DFT results

Compound; Functional; Remark; Energy to add 2 monolayers together from the unstrained bulk metal, per cell with one atom in each [eV]
epitaxial Co strained to the in-plane lattice of Al(110); DFT (PBEsol); the same calculation in r2SCAN+rVV10 missed its lab check on wetting; 1.08